Q: What does r2SCAN + SOC give for V3MnAl2 in P4mm?
A: The orbital magnetic moment of manganese with spins along c is 0.012 μB and the orbital moment per Mn atom (M ∥ a) is 0.012 μB.

Task: estimate the r2SCAN + SOC result for triclinic Li₅O₄V in #2.
Answer: V orbital magnetic moment (spin quantization axis along [0 3 4̄]) -0.038 μB and V orbital moment for magnetization along [1 −0.55 −0.38] -0.033 μB

Q: What does r2SCAN + SOC give for tetragonal Al₂CCaFe₂ in #123?
A: The Fe orbital magnetic moment (spin quantization axis along [110]) is 0.040 μB and the Fe orbital magnetic moment (spin quantization axis along [1 1̄ 0]) is 0.045 μB.

Q: What does r2SCAN + SOC give for L21 AlCo₂Ti?
A: The orbital moment per Co atom (M ∥ a) is 0.037 μB.

Q: What does r2SCAN + SOC give for tetragonal CrPt₅V₄ in #123?
A: The orbital magnetic moment of chromium with spins along c is 0.002 μB.

Q: What does r2SCAN + SOC give for tetragonal Ni₂Pt₉Rh in #123?
A: The orbital magnetic moment of nickel with spins along c is 0.004 μB, the orbital magnetic moment of rhodium with spins along c is 0.017 μB, the orbital moment per Ni atom (M ∥ a) is -0.017 μB and the orbital moment per Rh atom (M ∥ a) is 0.015 μB.

Q: What does r2SCAN + SOC give for tetragonal Co₂RhTa in #123?
A: The orbital magnetic moment of tantalum with spins along c is -0.015 μB, the orbital magnetic moment of rhodium with spins along c is -0.008 μB and the orbital moment per Ta atom (M ∥ a) is -0.013 μB.

Task: estimate the r2SCAN + SOC result for Ti2Fe2Rh2InAl in P-4m2.
Answer: orbital magnetic moment of iron with spins along c 0.053 μB and orbital magnetic moment of rhodium with spins along c 0.013 μB

Q: What does r2SCAN + SOC give for tetragonal Fe₄Zn₅ in #139?
A: The orbital magnetic moment of iron with spins along c is 0.050 μB and the orbital moment per Fe atom (M ∥ a) is 0.055 μB.

Task: estimate the r2SCAN + SOC result for orthorhombic Co₆MoTi in #25.
Answer: orbital moment per Mo atom (M ∥ a) 0.002 μB and Mo orbital moment for magnetization along the b axis 0.002 μB

Task: estimate the r2SCAN + SOC result for tetragonal Pt₂RuV in #123.
Answer: orbital magnetic moment of vanadium with spins along c -0.019 μB, orbital magnetic moment of ruthenium with spins along c 0.046 μB, orbital magnetic moment of platinum with spins along c 0.029 μB, orbital moment per Ru atom (M ∥ a) 0.046 μB and orbital moment per Pt atom (M ∥ a) 0.020 μB

Q: What does r2SCAN + SOC give for V4Mn5Fe in P4/mmm?
A: The orbital magnetic moment of iron with spins along c is 0.047 μB and the orbital moment per Fe atom (M ∥ a) is 0.047 μB.